Formula & Symmetry & Case & Functional & Remark & Result & observed \\
\hline
AlFe$_{8}$ & I4/mmm & - & r2SCAN & - & DOS within ~0.2 eV of E$_{F}$ 0.662 states/eV per atom; near-E$_{F}$ spin polarization -47.36 %; largest atomic spin magnetic moment 2.759 μB & - \\
AuC$_{2}$Hf$_{4}$Si & P$\bar{6}$m2 & - & PBEsol & without LO-TO splitting & top zone-centre optical mode 576 cm^-1 & - \\
ordered NaInS$_{1.5}$Te$_{0.5}$ & C2 & - & r2SCAN & - & lowest zone-center optical phonon frequency (negative if imaginary) 58.43 cm^-1; mean electronic dielectric constant ε$_{∞}$ 4.652; polarization-averaged long-wavelength refractive index 2.157 & - \\
GaAs & P42/mnm & +1.2% biaxial strain in the (001) plane & r2SCAN0 & - & computed smallest valence-to-conduction band gap at the same k-point 2.141 eV & unstrained GaAs (F-43m): band gap 1.42 eV (300 K, bulk) \\
PbSn$_{3}$Te$_{4}$ & Cmmm & - & HSE06 & - & heat of formation -0.32 eV/atom & - \\
ordered Cd$_{0.5}$Hg$_{0.5}$Se$_{0.5}$Te$_{0.5}$ & R3m & - & LDA & - & heat of formation -0.31 eV/atom & - \\
FeCo2AlC & P4/mmm & -1% biaxial strain in the (100) plane & MACE-MPA-0 (machine-learned potential) & - & lowest zone-center optical phonon frequency (negative if imaginary) 129.9 cm^-1 & - \\
MnGaAl2 & I4/mmm & - & r2SCAN & without LO-TO splitting & top zone-centre optical mode 368 cm^-1 & - \\